VTi₃C₂P₂ (P3m1, trigonal), niobium replacing vanadium, 1 out of 4 by r2SCAN+rVV10 → substitution energy -0.14 eV
Fe₅Ge₃ (P6₃/mcm, hexagonal), indium replacing germanium, 1 out of 12 by PBEsol → substitution energy 1.19 eV
CdSc₂Se₄ (I4₁/amd, tetragonal), lead replacing scandium, 1 out of 8 by LDA (remark: doubtful: it includes the strain energy of another functional's geometry) → substitution energy 4.15 eV
Pt₆Sr₂BSb (R3̄m, rhombohedral), phosphorus replacing boron, 1 out of 4 by HSE06 → substitution energy 0.15 eV
enargite-type copper selenophosphate, silver replacing copper (site 1 of 2), 1 out of 12 by PET-MAD-S 1.6+D3(BJ) (machine-learned potential) → substitution energy 0.20 eV
NbIr (Pmma), Mo substituting for Nb (site 2 of 2), 1 in 12 by MACE-MPA-0 (machine-learned potential) → substitution energy 0.48 eV
MgPb3S4 (C2/m), Ga substituting for Mg, 1 in 6 by LDA (remark: doubtful: it includes the strain energy of another functional's geometry) → substitution energy 2.41 eV
Co₂MnScC (P2/m, monoclinic), rhodium replacing cobalt, 1 out of 12 by HSE06 (remark: doubtful: it includes the strain energy of another functional's geometry) → substitution energy -1.20 eV